DFT results

Task: estimate the DD-r2SCAN result for a substitutional Al dopant paired with a substitutional Se dopant in diamond cubic elemental silicon (minimum-energy configuration at every charge state).
Answer: transition level above valence band (+1/0) 0.82 eV, pressure coefficient of the transition level's height above the valence band (+1/0) -3 meV/GPa and pressure coefficient of the transition level's depth below the conduction band (+1/0) -14 meV/GPa

Q: What does LC-ωPBE-D3(BJ)/SMD//B3LYP-D4 give for the aqueous-phase reaction of H2O with SiF3-SiH2F (Si cluster model) that breaks the Si-Si bond (pure water, 3 explicit water molecules added, via the associative pathway) (remark: this method missed its lab check)?
A: The Gibbs energy barrier at 25 °C (largest rise from the reactants or any minimum reached first) is 98.1 kJ/mol and the log10 of the Eyring rate per bond in s⁻¹ (25 °C, in pure water) is -4.4.

Q: What does transition-state theory with Eckart tunneling on PW6B95-D3(BJ)//ωB97X-D3(BJ) give for the gas-phase abstraction Nb(CH3)3Cl2 + NH2 → Nb(CH2)(CH3)2Cl2 + NH3 (remark: not checked against measurements)?
A: The log10 of the rate constant in cm³ molecule⁻¹ s⁻¹ (100 °C, high-pressure limit) is -14.4, the log10 of the rate constant in cm³ molecule⁻¹ s⁻¹ (200 °C, high-pressure limit) is -14.1, the log10 of the rate constant in cm³ molecule⁻¹ s⁻¹ (300 °C, high-pressure limit) is -13.8 and the log10 of the rate constant in cm³ molecule⁻¹ s⁻¹ (400 °C, high-pressure limit) is -13.5.

Q: What does HSE06 ΔSCF on r2SCAN+rVV10 geometries give for a Cl atom (in Cl2Ta; bonded to Ta; accepting an H bond from O) of the adsorbed product of the step O-H* + (O)2TaCl3* → (O)3TaCl2* + HCl (earlier: TaCl5 binds at O-H and loses Cl as HCl, then the grafted group loses Cl as HCl to another O-H) on amorphous SiO2 bearing 4.1 OH groups per square nanometer (surface coverage 0.69 nm⁻²) (remark: not checked against measurements; one small patch, and a learned potential made the glass; the surface is metastable, as it has a lower form; the product may have lower forms)?
A: The core-level Cl 2p3/2 binding-energy shift (relative to Cl bonded to Ta in gaseous TaCl5, a mean over 5 such atoms) is -0.98 eV.

Q: What does r2SCAN with HSE06 band edges give for a Ge-for-As substitution in cubic ordered In0.25Al0.75As (No. 215) (ordered alloy) (remark: this method missed its lab check)?
A: The highest stable charge is 0.00 e and the lowest stable charge is -1 e.

Q: What does DFT-HSE06 give for phosphorus substituting for silicon with added hydrogen close to the interface of SiO2 with the (0001) and (000-1) faces of 4H-SiC (interface 1 (SiO2 on the silicon face, (0001), of 4H-SiC), 3.2 Å into the 4H-SiC) (remark: one site in one model; not checked against measurements)?
A: The binding energy (positive if bound) relative to a free H atom (charge +1 before and after) is 0.01 eV, the binding energy (positive if bound) relative to a free H atom (charge 0 before and after) is 2.09 eV, the binding energy (positive if bound) relative to a free H atom (Fermi level at mid-gap of 4H-SiC) is 0.26 eV and the binding energy (positive if bound) relative to a free H atom (Fermi level at the CBM of 4H-SiC) is 1.83 eV.

Task: estimate the RPBE on r2SCAN geometries result for a Ge-for-C substitution in trigonal ditantalum carbide (No. 164) (chemical-potential range limited by precipitation of the pure elements or by vacancies forming spontaneously, without other compounds as competing phases) (remark: not checked against measurements).
Answer: solution energy (Ta-rich, Ge from bulk Ge) 3.01 eV and solution energy (C-rich, Ge from bulk Ge) 4.99 eV

Task: estimate the B3LYP-D4/C-PCM result for the fourth intermediate in the aqueous cleavage of the Si-N bond of Si(NH2)2(OH)-NH2 (a cluster model of silicon nitride) by F⁻ (3 further explicit waters, etchant at 1 mol/L, associative path; at this point: adduct).
Answer: Si-N distance (bond to the leaving group) 1.772 Å, Si-F distance (new bond) 1.735 Å and angle between the new bond and the bond to the leaving group 91 degrees

Task: estimate the DFT-HSE06 result for a Zn atom (bonded to 3 O at 1.84 to 1.99 Å; 4.0 Å from the defect's centre; 0.4 Å into the amorphous InGaZnO4 from the interface) at N on O's site with added H (charge +5; spin moment 1 μB; 3.7 Å into the amorphous InGaZnO4 from the interface) in a stack of amorphous Al2O3/amorphous InGaZnO4 heterostructure (remark: one small model of the interface; includes a wider rearrangement of the stack; an unsure alignment; atoms move off their sites).
Answer: intrinsic-atomic-orbital (IAO) charge of Zn (ground state) 1.53 e

Task: estimate the DFT-PBEsol result for the band of the symmetric C-H stretch of CH3 bonded to N (6 modes per cell) at the reacting site after the step O-H* + Hf(NMe2)4 → O-Hf(NMe2)3* + HNMe2 on β-Si3N4(0001) (OH: 6.0 nm⁻², NH: 6.0 nm⁻²) (1.5 nm² surface cell) (remark: the product may have lower forms).
Answer: mean length of the stretching bonds 1.111 Å

Task: estimate the detailed balance with unit sticking on rev-vdW-DF2 result for CH3CCH on η2-CuAl(001) with mixed Al/Cu termination (cell axes ordered b < c < a) (remark: this method missed its lab check on binding energies).
Answer: log10 of the desorption rate constant in s⁻¹ (200 °C) -3.0, log10 of the desorption rate constant in s⁻¹ (300 °C) 0.5 and log10 of the desorption rate constant in s⁻¹ (400 °C) 2.9

Q: What does DFT-r2SCAN give for an O atom (bonded to 1 In, 1 Ga and 1 Zn; 3.77 Å from the defect) at interstitial H (charge -1; as a hydroxyl; nearest metals Ga at 2.3 Å, Zn at 2.4 Å, In at 2.9 Å, Zn at 3.1 Å and In at 3.3 Å) in amorphous InGaZnO_x (In/Ga/Zn molar ratio 2/1/2) (remark: not checked against measurements; a learned potential made the glass; the structure isn't a minimum in HSE06; metals trap two of the electrons, and in HSE06 such forms are almost never as stable as charge +1; includes a lasting rearrangement of the glass; without the cell's charged background, about 0.2 eV higher per unit of positive charge; with the core hole its sign may differ)?
A: The initial-state O 1s binding-energy shift (relative to its element's mean in the defect-free film) is -0.26 eV and the initial-state O 1s binding-energy shift (relative to the same atom without the defect) is 0.10 eV.